Simulation summary

compound	symmetry	case	method	remark	result
N on O's site in amorphous In-Ga-Zn oxide (In:Ga:Zn = 5:1:6)	-	at an O site originally bonded to Zn at 1.91 Å, Zn at 1.93 Å, Zn at 1.94 Å, Zn at 1.98 Å	hybrid DFT (HSE06)	a learned potential made the glass; not checked against measurements, and a related check on crystals missed; one site in one model	E(+1/-1) - E$_{VBM}$ 1.18 eV
gaseous CoH2F	-	name: fluorodihydridocobalt	ωB97X-D3(BJ)	a ground state's spin is unsure; a species has a lower, rearranged form	Co Hirshfeld charge 0.33 e; Hirshfeld charge q(H) per atom -0.03 e; F Hirshfeld charge -0.27 e
first intermediate in the aqueous oxidation of the Ge-Sn bond of GeF3-SnH3 (a cluster model of GeSn) by peracetic acid	-	3 further explicit waters, etchant at 1 mol/L, multistep oxidation; at this point: with the bond whole	B3LYP-D4/C-PCM	-	r(Ge–Sn_leaving) 2.993 angstrom
gas-phase abstraction Pt(MeCp)(CH3)3 + NH2 → Pt(cyclo[C(CH2)CHCHCHCH])(CH3)3 + NH3	-	-	PW6B95-D3(BJ)//ωB97X-D3(BJ)	the same calculation in ωB97M-V missed its lab check on transition metals' reaction enthalpies	molar reaction enthalpy Δ$_{r}$H at T = 298 K -67.2 kJ mol⁻¹
[B(OH)$_{3}$] in aqueous solution	-	trigonal planar, singlet	ωB97M-V/SMD//B3LYP-D4 with no outer waters	-	ε$_{HOMO}$ -11.843 eV; LUMO energy (may be a diffuse state) 0.612 eV; solvation free energy (continuum model) -45.9 kJ mol⁻¹; molecular dipole moment 0.02 D
aqueous [ZrF3(H2O)5]⁺	-	distorted square antiprismatic, singlet	ωB97M-V/SMD//B3LYP-D4 with no outer waters	-	ε$_{HOMO}$ -12.188 eV; LUMO energy (may be a diffuse state) 0.433 eV; solvation free energy (continuum model) -482.0 kJ mol⁻¹; dipole moment μ about the centre of mass 20.66 D
the gas-phase dissociative electron attachment e⁻ + BCl2 → BCl⁻ + Cl	-	-	B2GP-PLYP-D3(BJ)//ωB97X-D3(BJ)	not checked against measurements	thermodynamic energy threshold E$_{thr}$ at 0 K 3.59 eV
clean W(110) surface	-	reaction MoOCl4 → MoOCl3* + Cl*, supercell area 1.13 nm², p$_{gas}$ = 10 Pa	transition-state theory on r2SCAN+rVV10	this method missed its lab check on sticking probabilities; an upper limit; no saddle was found	log10 of the reaction probability at 250 °C 0.0
Gd:HfO$_{2}$ in the antipolar Pbca phase, 6.25 cation% Gd, with compensating V_O on 1.56% of O sites	-	σ = 0, single SQS configuration, Hf$_{30}$Gd$_{2}$O$_{63}$	r2SCAN+rVV10	not checked against measurements	shortest pseudocubic lattice parameter 5.027 angstrom; intermediate axis length of the pseudocubic unit cell 5.074 angstrom; longest pseudocubic lattice parameter 5.239 angstrom
gaseous AlCl3(NHMe2)	-	name: trichloro(dimethylamine)aluminium	B2GP-PLYP-D3(BJ)//ωB97X-D3(BJ)	not checked against measurements; the ion is at best metastable	vertical detachment energy of the anion 1.52 eV
Al-terminated RuAl(100) slab with adsorbed cyclo[C(CH$_{2}$CH$_{3}$)CH$_{2}$CH$_{2}$CH$_{2}$CH]	-	-	rev-vdW-DF2	-	minimum adsorbate–surface C–Al distance 2.03 angstrom; largest C-C bond length inside the adsorbate 1.59 angstrom
gas-phase reaction Hf(NMe2)3(OPh) → Hf(NMe2)3 + OPh	-	-	ωB97M(2)//PBE0-D3(BJ)	not checked against measurements	bond dissociation enthalpy at 298 K 452.8 kJ mol⁻¹
amorphous InGaZnO4 of low density (5.53 g/cm³)	-	O atom (bonded to 1 In, 2 Ga and 1 Zn; 3.96 Å from the defect) at interstitial H (charge -1; as a hydroxyl; nearest metals Ga at 2.4 Å, Zn at 2.5 Å, Zn at 2.5 Å, Zn at 2.9 Å and Ga at 3.1 Å)	DFT (r2SCAN)	not checked against measurements; a learned potential made the glass; it may ionize in a larger cell; metals trap two of the electrons, and in HSE06 such forms are almost never as stable as charge +1; includes a lasting rearrangement of the glass; without the cell's charged background, about 0.2 eV higher per unit of positive charge; with the core hole its sign may differ	O 1s binding energy shift in the initial-state approximation, relative to the O mean in the pristine film -0.22 eV; O 1s binding energy shift without final-state effects, relative to the same atom in the absence of the defect -0.39 eV
*Hf(NH$_{2}$)Cl$_{3}$ → *Hf(NH$_{2}$)Cl$_{2}$ + *Cl on the Hf/N-terminated HfN(100) facet	-	-	optB88-vdW//rev-vdW-DF2	this method puts whole depositions too far uphill; the program warned about an electronic state	energy change of the surface reaction, each species adsorbed on its own 0.79 eV
otherwise hydrogen-covered silicon (001)-(2×1) surface	-	reaction SiH3Cl(g) → SiH2Cl* + H* (dissociative adsorption) at the two atoms of one dimer (bare Ge and bare Ge), periodic surface cell, 2.36 nm²	transition-state theory on HSE06-D3(BJ)//r2SCAN+rVV10	r2SCAN+rVV10 missed its lab check on barriers	log10 of the rate constant in s⁻¹ from the adsorbed state at 800 °C 10.5; log10 of the rate constant in s⁻¹ from the adsorbed state at 1000 °C 10.8
GeSi3	P-4m2	Ag on Ge's site, an ordered alloy, in the growth that favours it most, with chemical potentials relative to the elements of 0 eV for Ag and 0 eV for Ge	r2SCAN with HSE06 band edges	the defect may not keep this charge in a larger cell; not checked against measurements	energy of formation for net charge -2 with the electron chemical potential at the VBM 4.66 eV
gas-phase protolysis Cu(acac)2 + HI → Cu(acac)I + Hacac	-	Hacac: acetylacetone (enol), acac: acetylacetonate	ωB97M-V//ωB97X-D3(BJ)	this method missed its lab check on transition metals' reaction enthalpies	molar reaction enthalpy Δ$_{r}$H at T = 298 K -4.6 kJ mol⁻¹; Gibbs free energy of reaction at 100 °C and 1 bar -22.4 kJ mol⁻¹; Gibbs free energy of reaction at 200 °C and 1 bar -27.2 kJ mol⁻¹; Gibbs free energy of reaction at 300 °C and 1 bar -31.9 kJ mol⁻¹; Gibbs free energy of reaction at 400 °C and 1 bar -36.4 kJ mol⁻¹
clean Mo(110) surface	-	surface Mo atom (bonded to 10 Mo, and to N of the adsorbate; 0.1 Å above the adsorbate-free surface's top heavy atom) beside intact adsorbed NF3, adsorbed at a surface density of 0.89 × 10¹⁴ per cm²	r2SCAN+rVV10	at best metastable, as a reacted form is lower	minimum bond distance r$_{min}$(Mo–Mo) 2.72 angstrom; length of the longest molybdenum–molybdenum bond 3.16 angstrom; Mo–N(ads) bond length 2.29 angstrom
NH$_{3}$* on Si-terminated TiSi$_{2}$(021) (C49 phase, cell with a < c < b)	-	-	optB88-vdW//rev-vdW-DF2	the same calculation in rev-vdW-DF2 missed its lab check	adsorption energy (negative values indicate binding) -0.75 eV
α-quartz SiO$_{2}$	-	N$_{\mathrm{O}}$-F$_{\mathrm{i}}$ pair, charge -1, spin 1/2, about C1 symmetry, nucleus: N with 2 Si at 1.69 to 1.73 Å, part of the defect and with the most spin	hybrid DFT (HSE06)	-	isotropic part of the nitrogen-14 hyperfine tensor 27.9 MHz; ¹⁴N anisotropic hyperfine constant b (A∥ = a + 2b) 40.2 MHz; e²Qq/h (¹⁴N) 5.11 MHz; asymmetry parameter η 0.53; Voronoi spin population of the atom 0.848 electrons; l = 0 projected spin population in the atom's PAW sphere 0.021 electrons
ordered Hf$_{0.5}$Zr$_{0.5}$O$_{2}$	Pc	O$_{\mathrm{i}}$ center, ordered alloy, lowest-energy configuration for each charge state	hybrid DFT (HSE06)	not checked against measurements	formation energy change ΔE$_{form}$ of the defect in charge state 0 for a -1.5% hydrostatic change in cell volume 130 meV; formation energy change ΔE$_{form}$ of the defect in charge state 0 for a +1.5% hydrostatic change in cell volume -131 meV; E$_{form}$(ε$_{biax}$ = -2%) − E$_{form}$(ε$_{biax}$ = 0), (001) plane, q = 0 70 meV; E$_{form}$(ε$_{biax}$ = +2%) − E$_{form}$(ε$_{biax}$ = 0), (001) plane, q = 0 -73 meV; ΔE^f (q = 0, σ ∥ [100], ε = -1%) 19 meV; ΔE^f (q = 0, σ ∥ [100], ε = +1%) -18 meV
the reaction CH3N(CH2)CHCN(CH3)CH3* + O* → CH3N(CH)CHCN(CH3)CH3* + OH* on Co(0001)	-	-	optB88-vdW//rev-vdW-DF2	not checked against measurements	energy change of the surface reaction, each species adsorbed on its own 0.25 eV
amorphous Al$_{2}$O$_{3}$ with an amorphous HfO$_{2}$ overlayer	-	O atom (bonded to 1 Al at 1.75 Å and 2 Hf at 2.08 to 2.13 Å; 2.1 Å from the defect's centre; 0.6 Å into the amorphous Al2O3 from the interface) at an O vacancy (charge +2; 1.9 Å into the amorphous Al2O3 from the interface) in a stack	PBEsol ΔSCF on HSE06 geometries	atoms' shifts narrowly missed their lab check; one small model of the interface; includes a wider rearrangement of the stack	O 1s BE shift vs. the same atom without the defect 0.29 eV; initial-state component of the O 1s CLS vs. the same atom in the defect-free cell 0.32 eV; final-state relaxation contribution to the O 1s BE shift vs. the same atom with no defect -0.03 eV
amorphous Si$_{3}$N$_{4}$ bearing 4.3 NH$_{2}$ groups and 4.3 NH groups per square nanometer	-	C atom (in C6H10; bonded to 3 H and C; one of 2 alike) of reacted 3-hexyne (inserted into a surface Si-N bond), adsorbed at a surface density of 0.86 × 10¹⁴ per cm²	r2SCAN ΔSCF on r2SCAN+rVV10 geometries	not checked against measurements; one small patch, and a learned potential made the glass; the surface is metastable, as it has a lower form; other products may be lower	core-level C 1s binding-energy shift (relative to C bonded to 3 H and C in gaseous hexyne) -1.65 eV; initial-state part of the C 1s shift (relative to C bonded to 3 H and C in gaseous hexyne) -0.42 eV; final-state (screening) part of the C 1s shift (relative to C bonded to 3 H and C in gaseous hexyne) -1.23 eV